| formula | space group | system | method | remark | result |
|---|---|---|---|---|---|
| TiBaLiH6 | F-43m, no. 216 | - | DFT (PBE) | - | average DOS within approximately ±0.2 eV of the Fermi level 0.704 states/eV per atom; spin polarization near the Fermi level 100 %; maximum spin magnetic moment on a single atom 0.546 μ_B |
| PbAgF6 | P-1, no. 2 | - | PW91 | - | average DOS within approximately ±0.2 eV of the Fermi level 0.507 states/eV per atom |
| AlZn2Zr | P4/mmm, no. 123 | - | revPBE | - | average DOS within approximately ±0.2 eV of the Fermi level 0.340 states/eV per atom; mean magnitude of the group velocity on the Fermi surface 5.970 10⁵ m/s |
| trigonal Ti2C | R-3m, no. 166 | - | r2SCAN meta-GGA | - | average DOS within approximately ±0.2 eV of the Fermi level 0.644 states/eV per atom; mean magnitude of the group velocity on the Fermi surface 2.961 10⁵ m/s |
| AuHf2 | I4/mmm, no. 139 | - | revPBE | - | average DOS within approximately ±0.2 eV of the Fermi level 0.357 states/eV per atom; mean magnitude of the group velocity on the Fermi surface 4.906 10⁵ m/s |
| AuO2F6 | P-1, no. 2 | - | r²SCAN+D3(BJ) | doubtful: the average over energy may be far from the value at the Fermi level itself, and can even change the other way | average DOS within approximately ±0.2 eV of the Fermi level 0.705 states/eV per atom |
| GeSi4C | Imm2, no. 44 | -1% uniaxial strain parallel to [001] | GFN1-xTB (tight binding) | - | average DOS within approximately ±0.2 eV of the Fermi level 0.034 states/eV per atom; energy relative to the unstrained structure 0.546 meV atom⁻¹; axial stress under uniaxial loading (tensile positive) -1.005 GPa |
| vacancy-ordered double perovskite WCs2Cl6 | Fm-3m, no. 225 | - | DFT (PBEsol) | - | average DOS within approximately ±0.2 eV of the Fermi level 1.271 states/eV per atom; GH 7.77 GPa; E_Hill 19.78 GPa; C11 21.94 GPa; C12 10.89 GPa; C44 9.75 GPa |